| Compound | Symmetry | Case | experiment | Functional | Remark | Result |
|---|---|---|---|---|---|---|
| FeBi2F8 | C2/m | (110) surface, 11.5 Å film | - | r²SCAN | - | E_vac − E_VBM 4.0 eV |
| Zr4NbCN4 | R3m | neutral N vacancy (site 2 of 4), 30-atom cell, from the pure elements | - | r²SCAN | - | formation enthalpy 3.5 eV |
| Br3Sc | R-3, rhombohedral | - | optical gap = 3.5 eV (p to d band edge, approximate, optical absorption) | HSE06+D3 | - | calculated energy band gap 4.4 eV |
| (1 1 0) Al4GaY5 surface | P4/mmm, tetragonal | 5.0-Å-thick slab | - | HSE12s | - | average DOS within approximately ±0.2 eV of the Fermi level 0.655 states/eV per atom |
| AlNiPPd4 | P4/mmm, tetragonal | neutral vacancy on the nickel sublattice, 28-atom simulation cell | - | r²SCAN | - | average outward relaxation of the first-neighbor shell around the defect -0.003 angstrom; maximum atomic displacement in the host lattice 0.079 angstrom |
| Te2Ti | P6_3mc, hexagonal | neutral vacancy on the tellurium sublattice (site 2 of 2), 24-atom simulation cell | - | LDA | - | average DOS within approximately ±0.4 eV of the Fermi level 0.720 states/eV per atom |
| CoAl3 | Cmcm | neutral Al vacancy (12-fold site), 24-atom cell | - | r2SCAN+rVV10 | doubtful: the cells may be in different spin or electronic states, so their differences needn't come from the stated change | average DOS within approximately ±0.4 eV of the Fermi level 0.329 states/eV per atom |
| Fe2Hf3Ni | P4/mmm, tetragonal | neutral vacancy on the hafnium sublattice (next to 8 Fe), 24-atom simulation cell | - | r²SCAN | - | average outward relaxation of the first-neighbor shell around the defect 0.082 angstrom; maximum atomic displacement in the host lattice 0.208 angstrom |
| O3PbZr | R-3c, rhombohedral | - | O3PbZr (Pbam): density = 8.3 g/cm³ | HSE06 | - | a 5.850 angstrom; c lattice constant 14.24 angstrom; crystal density 8.177 g/cm3; average nearest-neighbor distance 2.188 angstrom; Zr–neighbour distance averaged over the 6 closest atoms 2.097 angstrom |
| S2SeSiY4 | P2/m, monoclinic | neutral vacancy on the sulfur sublattice (site 1 of 2), 32-atom cell, μ_i = μ_i(pure element) | - | PET-MAD-S 1.6 (machine-learned potential) | - | formation enthalpy 4.8 eV |
| (1 1 0) MoNb2Zr surface | P4/mmm, tetragonal | 9.1-Å-thick slab | - | HSE03 | - | average DOS within approximately ±0.2 eV of the Fermi level 0.766 states/eV per atom |
| (11-20) Al6Cu3Rh surface | P3m1, trigonal | 8.3-Å-thick slab | - | PBEsol | - | electron work function 4.7 eV |